First-principles data

hexagonal ordered ScSe0.5S0.5 [P63/mmc, hexagonal], (11-20) facet, film 3.7 angstroms in thickness by HSE06 → calculated band gap 0.00 eV